DFT results

[vdW-DF2] Br adatom on clean RuAl(110), areal density of adsorbates: 1.00 nm⁻²: shortest Br(adsorbate)-Ru(surface) bond length = 2.71 angstrom
[rev-vdW-DF2] atomic Br adsorbed on H-covered Ru(0001) (1 ML H in fcc sites), areal density of adsorbates: 0.99 nm⁻² (remark: a bond of the surface opens): shortest Br(adsorbate)-Ru(surface) bond length = 2.63 angstrom